Simulation summary

| Formula | Case | Method | Remark | Result |
|---|---|---|---|---|
| gaseous FeOBr2 | name: dibromooxoiron | G0W0@ωB97X-D3(BJ)//ωB97X-D3(BJ) | not checked against measurements | IE of occupied level 19, numbered from the top with degenerate levels merged 15.7 eV; IE of occupied level 20, numbered from the top with degenerate levels merged 16.3 eV; IE of occupied level 21, numbered from the top with degenerate levels merged 24.3 eV; IE of occupied level 22, numbered from the top with degenerate levels merged 28.8 eV; IE of occupied level 23, numbered from the top with degenerate levels merged 29.9 eV |
| hafnon (hafnium silicate) | Bi substitutional on Hf, net spin moment: 0 μB for charge +1, 1 μB for charge 0 | HSE06 | such values missed their lab check | emission linewidth at 0 K for electron capture by the +1 charge state 0.65 eV; emission FWHM at 0 K for hole capture in charge state 0 0.57 eV |
| gallium nitride (GaN) | Ta interstitial, direction-averaged, defect charge +3, carrier-phonon scattering not included | HSE06 (partly with r2SCAN force constants) + T-matrix and Boltzmann transport | the same calculation in r2SCAN missed its lab check on dopants that give free carriers; the defect's scattering is probably a little low; rough, as it's largely extrapolated to long waves; rough, as a distortion around the defect is nearly unstable | phonon heat conductivity for 1 × 10²¹ defects per cubic centimeter at 300 K 9.78 W/(m K) |
| silicon-rich amorphous SiN:H containing 13 at.% hydrogen (modeled as Si52N56H16) | reaction Si-H + HBr → Si-Br + H2 of one molecule with one Si-H bond, at one 1.48 Å bond picked as typical, with the attacked Si bonded to 1 H, 2 N and 1 Si, and the leaving H to 1 Si, with the molecule beside it, before it reacts | r2SCAN+rVV10 | the glass is a bond-switching model; other bonds change too; the molecule is no longer intact at the start | Si···H separation of the attacked centre and the leaving atom 5.47 Å; separation between the Si under attack and the incoming molecule's Br 3.69 Å; interatomic distance between the reacting molecule's Br and the migrating H 2.76 Å; distance of the transferred hydrogen atom from the leaving hydrogen atom 4.25 Å |
| nonpolar orthorhombic Pbcn polymorph of HfO2 at an Nd cation fraction of 6.25% and a compensating O-vacancy site fraction of 1.56% | +2% biaxial strain relative to the polar phase's (111) plane, lowest-energy orientation for this phase, one Hf30Nd2O63 SQS cell | r²SCAN | not checked against measurements | shortest axis of the pseudocubic unit cell 5.053 Å; middle pseudocubic lattice parameter 5.230 Å; largest of the three pseudocubic cell lengths 5.537 Å |
| the reaction CH3CH2OH* → CH3CH2O* + H* on Ru(0001) precovered with 1.3 dmpd per nm² | 1.59 nm² cell, dmpd: 2,4-dimethylpentadienyl | RPBE//rev-vdW-DF2 | - | reverse activation energy relative to the separately adsorbed products 1.10 eV |
| surface step RhCl* + H* → Rh* + HCl* on the Rh(100) surface | - | RPBE//rev-vdW-DF2 | freeing the products takes more than this barrier; no saddle, and the path may rise further; a reactant or product has no intact minimum | top of the proposed energy profile, referenced to the individually adsorbed reactants 1.44 eV |
| a-In-Ga-O (cation ratio In:Ga = 1:2) | In atom (bonded to 6 O; 3.91 Å from the defect) at an O vacancy holding one H (charge +1; as H on metal; the missing O was bonded to 2 In and 1 Ga; nearest metals Ga at 1.9 Å, In at 2.7 Å, Ga at 3.0 Å, Ga at 3.2 Å and In at 3.2 Å) | r²SCAN | not checked against measurements; a learned potential made the glass; without the cell's charged background, about 0.2 eV higher per unit of positive charge; with the core hole its sign may differ | initial-state ΔBE(In 1s) vs. the In mean in the defect-free film -0.34 eV; initial-state ΔBE(In 1s) vs. the same atom without the defect 0.02 eV |